compound; space group; case; theory; remark; smallest-magnitude principal value of the ²⁵Mg hyperfine tensor [MHz]; ²⁵Mg A-tensor eigenvalue ranked second by absolute value [MHz]; largest-magnitude principal value of the ²⁵Mg hyperfine tensor [MHz]
ferroelectric orthorhombic hafnium oxide; -; Sc_Hf-Mg_Hf pair, charge 0, spin 1/2, about C1 symmetry, nucleus: Mg with 7 O at 1.98 to 2.43 Å, part of the defect, 2.43 Å from the atom with the most spin; HSE06; "a lower, rearranged state exists; the electron may be partly the host's own; the isotropic part lacks core polarization"; 0.44; 1.16; 1.18
h-boron nitride; P6₃/mmc, #194; Mg_B-C_B pair, at the measured lattice, charge +1, spin 1/2, about C1 symmetry, nucleus: Mg with 4 N at 1.94 to 2.14 Å, part of the defect, 1.97 Å from the atom with the most spin; HSE06; the isotropic part lacks core polarization; 7.03; 9.07; 9.53